DFT results

PdSbAs (#31) (biaxially strained by +1.6% in the (001) plane) was studied in optB88-vdW, where its N(E) within ~0.2 eV of EF equals 0.444 states/eV per atom, its elastic strain energy equals 5.593 meV atom⁻¹ and its mean in-plane stress (negative in compression) equals 2.457 GPa.